Computed values

compound, case, functional, remark, result
gaseous VCl3(NHtBu), name: (tert-butylamido)trichlorovanadium, B2GP-PLYP-D3(BJ)//ωB97X-D3(BJ), not checked against measurements; the double hybrid and the other functionals disagree; spin-contaminated, vertical ionization energy 6.81 eV
gaseous NbCl4(OSiMe3), name: tetrachloro(trimethylsiloxo)niobium, r2SCAN-D4//ωB97X-D3(BJ), not checked against measurements, vertical ionization energy 9.66 eV; adiabatic ionization energy 9.26 eV; vertical electron affinity 2.10 eV; adiabatic electron affinity 2.57 eV; anion vertical detachment energy 2.77 eV
gaseous WCl5(OtBu), name: (tert-butoxo)pentachlorotungsten, ωB97M-V//ωB97X-D3(BJ), not checked against measurements, vertical ionization energy 10.48 eV
gaseous NbF4(OtBu), name: (tert-butoxo)tetrafluoroniobium, PBE0-D3(BJ)//ωB97X-D3(BJ), not checked against measurements, vertical ionization energy 11.39 eV; adiabatic ionization energy (the cation is in loosely held pieces) 9.60 eV; vertical electron affinity 0.50 eV; adiabatic electron affinity 1.34 eV; anion vertical detachment energy 2.10 eV
gaseous V(iPr)Cl3, name: trichloro(isopropyl)vanadium, CCSD(T)//ωB97X-D3(BJ), "not checked against measurements; a large triples correction; this method's vertical and adiabatic electronic energies are in an impossible order, so at least one is poor", vertical ionization energy 8.34 eV
gaseous InBr3(NCMe), name: (acetonitrile)tribromoindium, CCSD(T)//ωB97X-D3(BJ), not checked against measurements, vertical ionization energy 9.99 eV; adiabatic ionization energy 9.26 eV; vertical electron affinity 0.29 eV; adiabatic electron affinity (the anion is in loosely held pieces) 2.03 eV; anion vertical detachment energy (the anion is in loosely held pieces) 3.79 eV
gaseous Sc(OEt)3, name: triethoxoscandium, r2SCAN-D4//ωB97X-D3(BJ), not checked against measurements, vertical ionization energy 8.26 eV; adiabatic ionization energy 8.30 eV; vertical electron affinity 0.25 eV; adiabatic electron affinity 0.40 eV; anion vertical detachment energy 0.67 eV
gaseous ScCl3(NHMe2), name: trichloro(dimethylamine)scandium, CCSD(T)//ωB97X-D3(BJ), not checked against measurements, vertical ionization energy 10.99 eV; adiabatic ionization energy (the cation is in loosely held pieces) 9.75 eV; adiabatic electron affinity 0.37 eV; anion vertical detachment energy 1.22 eV
gaseous LaCl3(OMe2), name: trichloro(dimethyl ether)lanthanum, CCSD(T)//ωB97X-D3(BJ), not checked against measurements, vertical ionization energy 10.78 eV; adiabatic ionization energy 9.68 eV; adiabatic electron affinity 0.68 eV; anion vertical detachment energy 1.24 eV
gaseous Ni(CO)2(NCMe), name: (acetonitrile)dicarbonylnickel, B2GP-PLYP-D3(BJ)//ωB97X-D3(BJ), not checked against measurements; the double hybrid and the other functionals disagree, vertical ionization energy 9.53 eV; adiabatic ionization energy (the cation is rearranged) 7.97 eV
gaseous ZrCl3(OEt), name: trichloro(ethoxo)zirconium, CCSD(T)//ωB97X-D3(BJ), not checked against measurements, vertical ionization energy 11.32 eV; adiabatic ionization energy 10.53 eV; vertical electron affinity 0.12 eV; adiabatic electron affinity 0.93 eV; anion vertical detachment energy 1.83 eV
gaseous AsMe2(NEt2), name: (diethylamino)dimethylarsine, PBE0-D3(BJ)//ωB97X-D3(BJ), not checked against measurements, vertical ionization energy 7.65 eV; adiabatic ionization energy 6.95 eV
gaseous Y(vinyl)3, name: trivinylyttrium, ωB97M-V//ωB97X-D3(BJ), not checked against measurements, vertical ionization energy 8.87 eV; adiabatic ionization energy (the cation is rearranged) 5.20 eV; adiabatic electron affinity 0.20 eV; anion vertical detachment energy 0.67 eV
gaseous AlMe2(dmp), name: (3-dimethylaminopropyl)dimethylaluminium, CCSD(T)//ωB97X-D3(BJ), not checked against measurements, vertical ionization energy 8.58 eV; adiabatic ionization energy 7.52 eV
gaseous Sc(vinyl)3, name: trivinylscandium, PBE0-D3(BJ)//ωB97X-D3(BJ), not checked against measurements, vertical ionization energy 8.69 eV; adiabatic ionization energy (the cation is rearranged) 5.04 eV; adiabatic electron affinity (the anion is rearranged) 0.32 eV; anion vertical detachment energy (the anion is rearranged) 0.85 eV
gaseous Ru(CO)2(tBu-dad), "name: dicarbonyl(1,4-di-tert-butyl-1,4-diazabutadiene)ruthenium", B2GP-PLYP-D3(BJ)//ωB97X-D3(BJ), not checked against measurements; a ground state's spin is unsure, vertical ionization energy 5.89 eV; adiabatic ionization energy 5.73 eV; vertical electron affinity 1.94 eV; adiabatic electron affinity 2.18 eV
gaseous Y(OMe)3, name: trimethoxoyttrium, CCSD(T)//ωB97X-D3(BJ), not checked against measurements, vertical ionization energy 9.50 eV; adiabatic ionization energy 8.86 eV; vertical electron affinity 0.25 eV; adiabatic electron affinity 0.47 eV; anion vertical detachment energy 0.69 eV
gaseous Co(NO), name: nitrosylcobalt, CCSD(T)//ωB97X-D3(BJ), a ground state's spin is unsure; lacks the spin-orbit correction, vertical ionization energy 7.19 eV
gaseous PMe2(NiPr2), name: (diisopropylamino)dimethylphosphine, r2SCAN-D4//ωB97X-D3(BJ), not checked against measurements, vertical ionization energy 7.45 eV; adiabatic ionization energy 6.74 eV
gaseous TePhCl, name: chloro(phenyl)tellurium, B2GP-PLYP-D3(BJ)//ωB97X-D3(BJ), not checked against measurements, vertical ionization energy 8.12 eV; adiabatic ionization energy 7.90 eV; vertical electron affinity 0.63 eV; adiabatic electron affinity 1.68 eV
gaseous Se(OiPr)2, name: diisopropoxoselenium, PBE0-D3(BJ)//ωB97X-D3(BJ), not checked against measurements, vertical ionization energy 8.23 eV; adiabatic ionization energy 7.70 eV; adiabatic electron affinity 0.90 eV; anion vertical detachment energy 2.67 eV
gaseous PMe2Ph, name: dimethyl(phenyl)phosphine, CCSD(T)//ωB97X-D3(BJ), not checked against measurements, vertical ionization energy 8.21 eV; adiabatic ionization energy 7.52 eV
gaseous BMe3(SMe2), name: (dimethyl sulfide)trimethylboron, PBE0-D3(BJ)//ωB97X-D3(BJ), not checked against measurements, vertical ionization energy 9.17 eV; adiabatic ionization energy 8.28 eV
gaseous Si(NMe2)2(OH), name: bis(dimethylamido)(hydroxo)silicon, CCSD(T)//ωB97X-D3(BJ), not checked against measurements, vertical ionization energy 6.81 eV; adiabatic ionization energy 5.37 eV; vertical electron affinity 0.38 eV; adiabatic electron affinity 1.13 eV; anion vertical detachment energy 1.96 eV